First-principles data

compound	system	theory	remark	harmonic wavenumber [cm-1]
SiO$_2$(101) (α-cristobalite, 4.9 single silanols/nm²)	band of the Si-O stretch of OH bonded to Si (the lower in wavenumber of 2 such; one mode per cell) at the reacting site after the step O-H* + Hf(MeCp)2Me(OMe) → O-Hf(MeCp)2(OMe)* + CH4, cell area 1.6 nm²	DFT-PBEsol	such values missed their lab check in r2SCAN+rVV10; another conformer than in r2SCAN+rVV10; the product may have lower forms	922